First-principles data

We ran DD-r2SCAN on the P-O pair (P_Si–O_i) in beta-silicon nitride (total magnetic moment 0 μB for q = +1 and 1 μB for q = 0, metastable configuration at q = +1) (remark: it has rearranged away from the named sites; a lower electronic state was found; the pair isn't bound at some charges; one vibration describes it poorly; such barriers missed their lab check, and real ones can be far lower) and found that its hole capture barrier Eb (classical, CCD, initial charge state q = 0) is 0.49 eV.

When the band of the symmetric C-H stretch of CH3 bonded to N (4 modes per cell) at the reacting site after the step O-SiMe3* + ZrCp(NMe2)3 → O-Zr(C5H5)(NMe2)2* + SiMe3(NMe2) (earlier: SiMe3(NMe2) binds at O-H and loses NMe2 as HNMe2) on α-cristobalite SiO2(101) surface with 4.9 single silanol groups per nm² (slab model with a cell area of 1.6 nm²) is calculated with r2SCAN+rVV10 (remark: the product may have lower forms), the mean length of the bonds involved in the stretch is 1.100 Å and the Cartesian IFC between the bonded atoms in the bond direction is 27.8 eV/Å².

We ran DFT-r2SCAN on Y on the Ru site (YRu) in Al3Ru2 (space group I4/mmm) (rich limits from the elemental reference phases or the onset of spontaneous vacancy formation, neglecting secondary compound phases) (remark: not checked against measurements) and found that its Y impurity formation energy in the Ru-rich limit, referenced to bulk Y is 2.85 eV and its Y impurity formation energy in the Al-rich limit, referenced to bulk Y is 0.94 eV.

We ran rev-vdW-DF2 on the band of the Ge-O stretch of OH bonded to Ge (3 modes per cell) at the reacting site after the step O-H* + SiMe3(NMe2) → O-SiMe3* + HNMe2 on Ge(100)-(2×1), with one OH and one H on each dimer, and every OH on the same side of the row (1.3 nm² cell) (remark: not checked against measurements; the product may have lower forms) and found that its IR band intensity per simulation cell (electric field along the surface normal) is 44 km/mol.

We ran DD-PBE0 on HSE06 geometries on the Hf-S pair (HfAl–SN) in wurtzite aluminum nitride (space group P6_3mc) (charge +1, spin 1/2, about Cs symmetry, nucleus: Al with 4 N at 1.86 to 1.90 Å, 3.23 Å from the atom with the most spin, mean of 2 alike) (remark: the isotropic part lacks core polarization) and found that its ²⁷Al Fermi contact coupling A_iso is 4.68 MHz and its ²⁷Al anisotropic hyperfine constant b (A∥ = a + 2b) is 0.84 MHz.

When the Sc-N pair (Sc_Ga–N_i) in wurtzite gallium nitride (space group P6_3mc) (N↑ − N↓ equivalent to 1 μB at q = 0 and 0 μB at q = -1) is calculated with DFT-r2SCAN (remark: such energies were too low in their lab check), the vertical photoionization energy for electron emission from charge state -1 is 1.42 eV and the photon energy of vertical emission on hole capture at charge -1, if radiative is 0.95 eV.

When a vacant O site near the interface of orthorhombic-phase Hf0.5Zr0.5O2(100) on amorphous Al2O3 (4.6 Å into the orthorhombic Hf0.5Zr0.5O2 from interface 2, at a site bonded to 1 Hf + 2 Zr, Fermi level at the VBM of orthorhombic Hf0.5Zr0.5O2, against O2 molecules) is calculated with DFT-r2SCAN (remark: one site in one model; not checked against measurements), the defect formation energy in charge state +2 is 0.61 eV, the defect formation energy in charge state +1 is 3.39 eV, the defect formation energy in charge state 0 is 6.74 eV, the defect formation energy in charge state -1 is 11.08 eV and the defect formation energy in charge state -2 is 15.35 eV.

When a Ga atom (with a share of the trapped electrons; neighbours O at 1.87, 1.89 and 1.99 Å; nearest metal Zn at 2.40 Å; 1.77 Å from the defect) at an O vacancy with one H 3.8 Å away (charge -1; as H on metal; the missing O was bonded to 2 Ga and 1 Zn; the metals nearest to the vacant site are Zn at 1.7 Å, Ga at 1.8 Å, Zn at 2.1 Å, Zn at 2.4 Å and Zn at 2.8 Å) in amorphous ternary oxide containing gallium and zinc in a mole ratio of 1 to 2 is calculated with DFT-r2SCAN (remark: such values missed their lab check; a learned potential made the glass; metals trap two of the electrons, and in HSE06 such forms are almost never as stable as charge +1), the ⁷¹Ga quadrupole coupling C_Q (eQV_zz/h) is -27.5 MHz and the ηQ is 0.67.

When an H atom (of a hydroxyl; nearest O at 0.983 and 2.12 Å; its O has Ga at 1.86 Å (which has 4 O), Zn at 2.05 Å (4 O)) at interstitial H (charge -1; as a hydroxyl; nearest metals Ga at 2.4 Å, Zn at 2.4 Å, Zn at 2.8 Å, Zn at 3.0 Å and Zn at 3.1 Å) in amorphous ternary oxide containing gallium and zinc in a mole ratio of 1 to 5 is calculated with LAK on r2SCAN geometries (remark: such values missed their lab check, which had only other elements; a learned potential made the glass; metals trap two of the electrons, and in HSE06 such forms are almost never as stable as charge +1; includes a lasting rearrangement of the glass), the ²H quadrupole coupling C_Q (eQV_zz/h) is 0.244 MHz and the ηQ is 0.04.

We ran DFT-HSE06 on the Ba-H pair (Ba_Hf–H_i) in m-hafnium oxide (charge 0, spin 1/2, about C1 symmetry, nucleus: Hf with 7 O at 2.00 to 2.77 Å, 2.77 Å from the atom with the most spin) (remark: this charge is never the stable one; the isotropic part lacks core polarization) and found that its hafnium-177 hyperfine interaction tensor eigenvalue closest to zero is -14.2 MHz, its intermediate-magnitude principal value of the ¹⁷⁷Hf hyperfine tensor is -14.9 MHz and its principal component of A(¹⁷⁷Hf) with the largest absolute value is -15.3 MHz.

We ran G0W0@ωB97X-D3(BJ)//ωB97X-D3(BJ) on gaseous GaCl2(NH2) (name: amidodichlorogallium) (remark: not checked against measurements) and found that its binding energy of occupied level 2 counted down from the HOMO, degenerate levels counted once is 11.9 eV, its binding energy of occupied level 3 counted down from the HOMO, degenerate levels counted once is 12.1 eV, its binding energy of occupied level 4 counted down from the HOMO, degenerate levels counted once is 12.5 eV, its binding energy of occupied level 5 counted down from the HOMO, degenerate levels counted once is 13.2 eV, its binding energy of occupied level 6 counted down from the HOMO, degenerate levels counted once is 13.9 eV and its binding energy of occupied level 7 counted down from the HOMO, degenerate levels counted once is 16.4 eV.

When a freestanding 2.98 nm thick membrane with (100) surface orientation, made of zirconium nitride (space group Fm-3m) (13-atomic-layer film with current flowing along [011] at 300 K) is calculated with PBEsol + non-self-consistent spin-orbit coupling on rescaled r2SCAN geometries (remark: not checked against measurements), the width-normalized ballistic conductance is 39.7 G₀/nm, the conductance per unit cross-section in the ballistic limit is 1.04 ×10¹⁵ S/m², the (G_bal/A)/(G_bal/A)_bulk is 0.913 and the conductivity ratio σ/σ_bulk assuming equal, constant relaxation times is 0.841.

We ran HSE06 (relaxed in HSE06) on Cl on O's site in amorphous In-Zn oxide (In:Zn = 1:3) (at an O site originally bonded to Zn at 2.02 Å, In at 2.11 Å, In at 2.11 Å, In at 2.45 Å) (remark: a learned potential made the glass; not checked against measurements; one site in one model) and found that its reaction energy Er for occupying the vacant O site from ½Cl2 (charge state going from +2 to +1, electron chemical potential at the CBM, negative if downhill) is -0.71 eV.

We ran r2SCAN + a Boltzmann size-effect model on InNi2Lu2 (space group Cmmm) ((101) top surface, in-plane current perpendicular to [10-1], single crystal, fully diffuse surfaces, setting with a < b) (remark: not checked against measurements; its bulk resistivity comes from a calculation that missed its lab check) and found that its square-wire resistivity at 295 K and 5 nm linewidth is 76.5 uOhm cm, its square-wire resistivity at 295 K and 10 nm linewidth is 56.6 uOhm cm and its square-wire resistivity at 295 K and 20 nm linewidth is 45.7 uOhm cm.

We ran harmonic transition-state theory on r2SCAN+rVV10//rev-vdW-DF2 on the reaction HI* → H* + I* on Mo(110) precovered with 2.3 acac per nm² (1.75 nm² cell, acac: acetylacetonate) (remark: the same calculation in rev-vdW-DF2 missed its lab check on clean surfaces' barriers; the layer has a lower arrangement that the search missed; the saddle is mainly another motion than the bond's breaking) and found that its log₁₀ of the forward rate constant kf (s⁻¹) at 200 °C is 9.2, its log₁₀ of the forward rate constant kf (s⁻¹) at 300 °C is 9.8 and its log₁₀ of the forward rate constant kf (s⁻¹) at 400 °C is 10.3.

We ran binary-encounter-Bethe (BEB) theory on Hartree-Fock orbitals with an ωB97M-V threshold on gaseous SiMe(SH) (name: methyl(sulfanyl)silicon) (remark: this method missed its lab check) and found that its total electron ionization (EI) cross-section maximum is 10.7 Å².

When a metal with a share of the trapped electrons at an O vacancy holding one H (charge -1; with two electrons trapped on metals) in amorphous ternary oxide containing indium and gallium in a mole ratio of 1 to 1 is calculated with r2SCAN ΔSCF (remark: not checked against measurements; a learned potential made the glass; some sites may ionize in a larger cell; some sites aren't minima in HSE06; some sites include a lasting rearrangement of the glass; most sites are probably less stable than at charge +1), the Ga 2p binding energy shift scatter (1σ, 24 sites where the selected atom is Ga) is 0.32 eV and the In 3d binding energy shift scatter (1σ, 36 sites where the selected atom is In) is 0.28 eV.

When a surface Ga atom (bonded to 4 O, and to O of the adsorbate; 1.0 Å below the adsorbate-free surface's top heavy atom) beside the adsorbed product of the step O-Ti(OiPr)3* + H2O → O-Ti(OH)(OiPr)2* + iPrOH (earlier: Ti(OiPr)4 binds at O-H and loses OiPr as iPrOH) on amorphous InGaZnO4 bearing 6.9 OH groups per square nanometer (θ = 0.86 nm⁻²) is calculated with PBEsol ΔSCF on r2SCAN+rVV10 geometries (remark: its lab check passed, but had no case like this; one small patch, and a learned potential made the glass; the surface is metastable, as it has a lower form; its calibration, in a metal, may not carry over; the product may have lower forms), the Ga 2p3/2 core-level binding energy (CLBE, from the surface's pre-adsorption vacuum level, aligned to one measured peak) is 1121.79 eV.

When volume diffusion of Co in fcc Rh is calculated with RPBE (remark: the same calculation in r2SCAN missed its lab check), the energy of substitutional Co relative to the lowest-energy Co configuration there is 0.00 eV and the energy difference between the substitutional Co–vacancy pair on Rh sites and the most stable state of Co there is 1.69 eV.

When an In atom (bonded to 5 O; 3.20 Å from the defect) at an O vacancy holding one H (charge +1; as H on metal; the missing O was bonded to 5 Zn; nearest metals Zn at 1.9 Å, Zn at 2.0 Å, Zn at 2.1 Å, Zn at 2.4 Å and Zn at 2.5 Å) in amorphous ternary oxide containing indium and zinc in a mole ratio of 1 to 2 is calculated with DFT-r2SCAN (remark: not checked against measurements; a learned potential made the glass; without the cell's charged background, about 0.2 eV higher per unit of positive charge; with the core hole its sign may differ), the initial-state contribution to the In 1s binding energy shift from the average over In atoms in the defect-free film is -0.01 eV and the initial-state In 1s core-level binding energy shift relative to the same atom in the defect-free structure is -0.03 eV.

We ran DFT-PBEsol on the Ca interstitial (Ca_i) in rutile tin dioxide (space group P4_2/mnm) (in the most stable geometry along its diffusion pathway) (remark: not checked against measurements) and found that its lowest principal value of the defect elastic dipole, q = +2, Fermi energy at the valence-band maximum (expansion positive) is 10.3 eV, its second-largest principal value of the elastic dipole tensor Pij at q = +2 with the Fermi level at the valence band edge (positive sign for expansion) is 16.6 eV and its P_max(q = +2, EF = E_VBM), largest eigenvalue of the elastic dipole tensor (positive = expansion) is 24.1 eV.

We ran r2SCAN on HSE06 geometries on the Ge-O pair (GeSi–OC) in 4H-silicon carbide (4H phase, S = 1/2 center at the C h site and Si k site, net charge +1 e, local symmetry close to Cs) and found that its net spin magnetization summed over all C sites is 0.24 electrons, its net spin magnetization summed over all Ge sites is 0.43 electrons, its net spin magnetization summed over all O sites is 0.12 electrons and its net spin magnetization summed over all Si sites is 0.21 electrons.

We ran r2SCAN+rVV10 on a silicon dangling bond back-bonded to three carbon atoms near the interface of SiO2 on the polar basal faces of 4H-SiC (model #3) (0.6 Å into the 4H-SiC from interface 1, the Si face, (0001), of 4H-SiC against SiO2, total charge 0, reaction: Si• + NH3 → Si-NH2 + H) (remark: one path at one site in one model; the bonds that change differ from those named; the released atom ends up bonded, not free; not checked against measurements) and found that its relative energy of the initial state (zero: separated neutral dangling bond and NH3 gas molecule) is -1.27 eV, its energy at the top of the minimum-energy path relative to the unreacted neutral dangling bond and isolated NH3 is -0.62 eV and its final-state energy relative to the isolated neutral dangling bond and gas-phase NH3 is -2.28 eV.

When the Co interstitial (Co_i) in diamond cubic silicon (space group Fd-3m) (q = +1, spin state 2S = 2) is calculated with PBEsol (partly with r2SCAN force constants) + T-matrix (remark: not checked against measurements; leaves out scattering by the defect's spin or reorientation; sensitive to a small gap between the defect's levels), the lowest resonant phonon-scattering frequency, sharp or broad, from the scattering phase shifts is 3.1 THz.

We ran r2SCAN+rVV10 on a zero-bias MIM junction of FE ZrO2(001) (Pca2_1) with W(110) on both sides (8 cation planes thick, bcc W strained to fit the film, abrupt single-domain model, polarization counted from cubic fluorite, with 1/2 N added for each outermost cation at its top interface, polarized away from the top interface) (remark: not checked against measurements) and found that its E⊥ in the film (normal to the film plane, negative if opposing P) is 2.3 MV/cm.

When the band of the antisymmetric W-C stretch of C bonded to O and W (one mode per cell) at the reacting site before the step W(CO)5* → W(CO)4* + CO* (earlier: W(CO)6 dissociates at its bond to CO) on bare ruthenium (0001) substrate (slab model with a cell area of 1.0 nm²) is calculated with r2SCAN+rVV10 (remark: not checked against measurements), the IR band intensity per simulation cell (electric field along the surface normal) is 0.2 km/mol.

We ran DLPNO-CCSD(T)/CBS//B3LYP-D4 plus ωB97M-V/SMD solvation on Zr–N bond cleavage in ZrF3-NH2 (a cluster model of an oxidized zirconium nitride surface) by HF2⁻ in aqueous solution (3 added explicit waters, c(etchant) = 1 mol/L, via initial addition of the new group to the metal) (remark: this method missed its lab check; includes the metal's uptake of water; the metal may hold too few waters) and found that its G(reactant complex) − G(separated reactants) at 25 °C is -143.1 kJ/mol, its G(TS1) − G(separated reactants) for Zr–F bond formation with H transfer at 25 °C is -116.7 kJ/mol, its free-energy difference at 25 °C (first intermediate, with the bond intact and a non-water entering group attached to the metal, minus separated reactants) is -176.6 kJ/mol, its Gibbs free energy of TS2 (Zr–F bond formation) relative to the separated reactants at 25 °C is -153.7 kJ/mol, its G(INT2) − G(separated reactants) at 25 °C (bond intact, new non-aqua ligand on the metal) is -218.9 kJ/mol and its Gibbs free energy change from the isolated reactants to transition state 3 (zirconium–nitrogen bond scission) at 25 °C is -170.3 kJ/mol.

When an O atom (bonded to 3 In and 1 Zn; 3.27 Å from the defect) at interstitial H (charge +1; as a hydroxyl; nearest metals In at 2.6 Å, Ga at 2.6 Å, In at 2.7 Å, In at 3.1 Å and In at 3.2 Å) in a-InGaZnO (In:Ga:Zn = 2:1:3) is calculated with DFT-r2SCAN (remark: such values missed their lab check; a learned potential made the glass; includes a lasting rearrangement of the glass), the ¹⁷O C_Q is 1.88 MHz and the ηQ is 0.48.

We ran transition-state theory with Eckart tunneling on PBE0-D3(BJ)//ωB97X-D3(BJ) on the gas-phase abstraction Ru(MeCp)2 + CH3 → Ru(cyclo[C(CH2)CHCHCHCH])(MeCp) + CH4 (remark: not checked against measurements) and found that its log₁₀ of the rate coefficient in cm³ molecule⁻¹ s⁻¹ at 100 °C in the high-pressure limit is -15.7, its log₁₀ of the rate coefficient in cm³ molecule⁻¹ s⁻¹ at 200 °C in the high-pressure limit is -15.2, its log₁₀ of the rate coefficient in cm³ molecule⁻¹ s⁻¹ at 300 °C in the high-pressure limit is -14.8 and its log₁₀ of the rate coefficient in cm³ molecule⁻¹ s⁻¹ at 400 °C in the high-pressure limit is -14.5.

When the Rh(001)/P4mm-PbTiO3(001)/Rh(001) junction in short circuit (16 cation planes thick, ending in TiO2 below and PbO above, fcc Rh strained to fit the film, abrupt single-domain model, polarized away from the top interface) is calculated with RPBE on r2SCAN+rVV10 geometries (remark: the same calculation in HSE06 missed its lab check; carriers spilled into the film in r2SCAN+rVV10, so barriers and fields reflect a pinned band edge, not the interface), the Schottky barrier for electrons ΦBn (P away from the contact) is 0.79 eV, the Φn (P pointing toward the interface) is -0.39 eV, the p-type Schottky barrier with polarisation pointing away from the interface is 0.92 eV and the hole injection barrier at the electrode to which the polarization points is 2.10 eV.

When the Y-O pair (Y_La–O_i) in hexagonal lanthanum oxide (charge state 0, at the O site with 6 La neighbors at 2.73 Å) is calculated with DFT-r2SCAN (remark: such values missed their lab check), the O 1s binding energy shift relative to defect-free bulk in the initial-state approximation (single atom 4.9 Å from the defect centre) is 0.06 eV.

When the Mg-Mg pair (MgAl–MgAl) in alpha-alumina (space group R-3c) (charge +1, spin 3/2, about C1 symmetry, nucleus: Mg with 6 O at 1.94 to 2.18 Å, part of the defect, 1.99 Å from the atom with the most spin) is calculated with DFT-HSE06 (remark: the ground state is unsure), the magnesium-25 quadrupole coupling constant eQV_zz/h is 11.9 MHz, the quadrupolar asymmetry parameter ηQ is 0.66, the Voronoi spin population of the atom is 0.004 electrons, the integrated s spin density inside the atomic PAW sphere is -0.003 electrons, the integrated p spin density inside the atomic PAW sphere is -0.001 electrons and the d contribution to the site's PAW-sphere spin magnetisation is 0.002 electrons.